Calculated properties

RPBE ΔSCF on r2SCAN+rVV10 geometries gives a surface Ir atom (bonded to 9 Ir, and to Al of the adsorbate; level with the adsorbate-free surface's top heavy atom; one of 2 alike) beside the adsorbed product of the step AlCl3 → AlCl2* + Cl* on clean (111) surface of iridium (θ = 0.98 nm⁻²) (remark: its lab check passed, but had no case like this; the product may have lower forms) an E_B(Ir 4f7/2) (E_F = 0, calibrated to one experimental line) of 60.31 eV and an Ir 4f7/2 binding energy shift relative to the substrate peak of -0.50 eV.